Computed values

formula & space group & case & functional & result \\
\hline
hexagonal CsLiMgBr4 & P6_3 & - & r²SCAN & volume 37.6 A^3/atom \\
monoclinic Cr2Si5O12 & C2/m & - & r²SCAN linear response & Curie-Weiss temperature from linear response -705 K \\
monoclinic MoCo (10-1) & P2_1/m & - & GGA-PBEsol & WF 4.17 eV \\
MnCoGe4 & I4/m & (102) surface & r²SCAN & surface formation energy 0.80 J/m^2 \\
Ta4Si3 & I-43d & (310) surface & r²SCAN & surface formation energy 1.95 J/m^2 \\
tetragonal SrZnTe2 & I4/mcm & - & r²SCAN & volume 29.4 A^3/atom \\
monoclinic Mg7Zn2Fe21O39N & Cm & - & r²SCAN & volume 10.7 A^3/atom \\
BiCu(CO3)2 & P21/c & - & r²SCAN+rVV10 & calculated density 5.24 g cm⁻³; formation energy with respect to competing phases 46 meV/atom; E_coh per atom 5.19 eV per atom \\
hexagonal AlTiMo3N6 & P6_322 & - & PBEsol with the coupling to phonons & linear specific heat coefficient 19.99 mJ/(mol K²) \\
CuO & C2/c & transition: Néel & HSE06 fit to orders & mean-field Néel temperature T_N from HSE06 energy mapping 256 K; Curie-Weiss temperature from HSE06 energy mapping -124 K \\
monoclinic FeSc2TaS6 & P2_1/m & - & r²SCAN+rVV10 & volume 19.6 A^3/atom \\
monoclinic Y2TiVO6 & P2_1/c & - & r²SCAN+U & largest local moment 2.09 Bohr magnetons; magnetization 0.00 T; lowest energy among non-FM spin configurations, referenced to FM -2 meV per magnetic atom \\
monoclinic Ti2MnNiSi2 (11-2) & P2_1/m & - & r²SCAN+rVV10 & WF 4.41 eV \\
monoclinic Al4GeC2 & C2/m & - & r²SCAN & formation energy per atom -0.01 eV per atom \\
CuFe2O2F4 & P42/mnm & - & r²SCAN+U & bulk elastic modulus 152 GPa \\
orthorhombic Ti8Si & Pca2_1 & - & r²SCAN & computed bandgap 0.00 eV \\